Computed values

PET-OMat-S (machine-learned potential) gives tetragonal Sc₅In₂N₇ in I4/mmm, tetragonal a ΔHf of -1.3 eV atom⁻¹. WC gives fluorite-type AuAl₂ a near-Fermi-level density of states (DOS, window half-width ≈ 0.2 eV) of 0.306 states/eV per atom and an average Fermi velocity of 10.94 10⁵ m/s.